Computed values

aqueous [V(NH3)(H2O)5]²⁺ (octahedral, quartet) was studied in B3LYP-D4/C-PCM with no outer waters, where its O-H bond length of the most positive H equals 0.971 Å, its zero-point energy equals 419.0 kJ/mol and its coordination number of V equals 6. [Ti(NH3)(H2O)6]⁴⁺(aq) (singlet capped-trigonal-prismatic complex) was studied in B3LYP-D4/C-PCM with no outer waters, where its O-H bond length of the most positive H equals 0.976 Å, its zero-point energy equals 513.2 kJ/mol and its coordination number of Ti equals 7. Within B3LYP-D4/C-PCM with no outer waters, the monocation [Au(C2H3O2)2(H2O)2]⁺ in water solution (square planar, singlet, ligand bound by 2 carboxyl O; ligand, in any protonation state: acetate) is found to have a O-H bond length of the most positive H of 0.978 Å, a zero-point energy of 400.9 kJ/mol and a coordination number of Au of 4. Within B3LYP-D4/C-PCM with no outer waters, aqueous [Ce(C8H4O4)(H2O)8]⁺ (tricapped trigonal prismatic, doublet, ligand bound by 1 carboxyl O; ligand, in any protonation state: phthalate) is found to have a O-H bond length of the most positive H of 0.970 Å, a zero-point energy of 790.1 kJ/mol and a coordination number of Ce of 9. aqueous [Cr(C6H6O7)(H2O)4]⁺ (octahedral, quartet, ligand bound by 1 alcohol O and 1 carboxyl O, protonated at carboxyl O ×2; ligand, in any protonation state: citrate) was studied in B3LYP-D4/C-PCM with no outer waters, where its O-H bond length of the most positive H equals 0.973 Å, its zero-point energy equals 613.0 kJ/mol and its coordination number of Cr equals 6. the monocation [Ru(HSO4)(H2O)5]⁺ in water solution (octahedral, singlet, ligand bound by 1 sulfuryl O, protonated at sulfuryl O; ligand, in any protonation state: sulfate) was studied in B3LYP-D4/C-PCM with no outer waters, where its O-H bond length of the most positive H equals 0.974 Å, its zero-point energy equals 412.2 kJ/mol and its coordination number of Ru equals 6. aqueous [Y(C6H6O7)(H2O)5]⁺ (square antiprismatic, singlet, ligand bound by 1 alcohol OH and 2 carboxyl O, protonated at carboxyl O and coordinated alcohol O; ligand, in any protonation state: citrate) was studied in B3LYP-D4/C-PCM with no outer waters, where its O-H bond length of the most positive H equals 0.971 Å, its zero-point energy equals 656.7 kJ/mol and its coordination number of Y equals 8. Within B3LYP-D4/C-PCM with no outer waters, the aqueous species Nb(O2)3(H2O)2⁻ (roughly dodecahedral, singlet, ligand bound by 6 O; ligand, in any protonation state: peroxide) is found to have a O-H bond length of the most positive H of 0.972 Å, a zero-point energy of 173.6 kJ/mol and a coordination number of Nb of 8. Within B3LYP-D4/C-PCM with no outer waters, aqueous [Mo(H3SiO4)(OH)3(H2O)] (trigonal bipyramidal, triplet, ligand bound by 1 O, protonated at O ×3; ligand, in any protonation state: silicate) is found to have a O-H bond length of the most positive H of 0.972 Å, a zero-point energy of 295.1 kJ/mol and a coordination number of Mo of 5. Within B3LYP-D4/C-PCM with no outer waters, [Ga(C2H3N3)2(OH)(H2O)3]2+ (solvent: water) (octahedral, singlet, ligand bound by 2 ring N, protonated at ring N ×2; ligand, in any protonation state: 1,2,4-triazole) is found to have a O-H bond length of the most positive H of 0.973 Å, a zero-point energy of 559.5 kJ/mol and a coordination number of Ga of 6. the aqueous species VF5(H2O)⁻ (six-coordinate octahedral, total spin 1/2) was studied in B3LYP-D4/C-PCM with no outer waters, where its O-H bond length of the most positive H equals 0.972 Å, its zero-point energy equals 92.2 kJ/mol and its coordination number of V equals 6. the aqueous species Ta(HPO4)(H2PO4)(OH)3⁻ (distorted octahedral, singlet, ligand bound by 3 phosphoryl O, protonated at phosphoryl O ×3; ligand, in any protonation state: phosphate) was studied in B3LYP-D4/C-PCM with no outer waters, where its O-H bond length of the most positive H equals 0.974 Å, its zero-point energy equals 276.4 kJ/mol and its coordination number of Ta equals 6. Within B3LYP-D4/C-PCM with no outer waters, Ga(C6H19N4)(OH)(H2O)2³⁺ (aq) (octahedral, singlet, ligand bound by 3 amine N, protonated at amine N; ligand, in any protonation state: triethylenetetramine) is found to have a O-H bond length of the most positive H of 0.972 Å, a zero-point energy of 906.9 kJ/mol and a coordination number of Ga of 6. Within B3LYP-D4/C-PCM with no outer waters, the aqueous species Ti(HPO4)2(OH)2(H2O)²⁻ (distorted octahedral, singlet, ligand bound by 3 phosphoryl O, protonated at phosphoryl O ×2; ligand, in any protonation state: phosphate) is found to have a O-H bond length of the most positive H of 0.969 Å, a zero-point energy of 280.9 kJ/mol and a coordination number of Ti of 6.